Computed values

Formula & Case & Functional & Remark & Result \\
\hline
Al2O3 (amorphous) & reaction Al-O + HF → Al-F + H-O of one molecule with one Al-O bond, at one 1.68 Å bond picked for a low product, with the attacked Al bonded to 4 O, and the leaving O to 2 Al at an angle of 125° to the bond, in the product & r²SCAN+rVV10 & a learned potential made the glass; other bonds change too; the molecule falls apart with no barrier; the attacked bond doesn't fully break & Bader charge of the attacked Al 2.51 e; Bader charge of the leaving O -1.51 e; Bader charge of the molecule's F -0.91 e; Bader charge of the transferred H 0.65 e \\
amorphous AlN & reaction Al-N + NH3 → Al-NH2 + H-N of one molecule with one Al-N bond, at one 1.86 Å bond picked for a low transition state, with the attacked Al bonded to 4 N, and the leaving N to 4 Al at angles of 86°, 107° and 162° to the bond, with the molecule beside it, before it reacts & r²SCAN+rVV10 & a learned potential made the glass; other bonds change too & Bader charge of the attacked Al 2.40 e; Bader charge of the leaving N -2.36 e; Bader charge of the molecule's N -1.55 e; Bader charge of the transferred H 0.50 e \\
amorphous Al3O3N & reaction Al-O + H2O → Al-OH + H-O of one molecule with one Al-O bond, at one 1.84 Å bond picked as typical, with the attacked Al bonded to 3 O and 1 N, and the leaving O to 3 Al at angles of 112° and 141° to the bond, before the molecule comes & r²SCAN+rVV10 & a learned potential made the glass & Bader charge of the attacked Al 2.46 e; Bader charge of the leaving O -1.68 e \\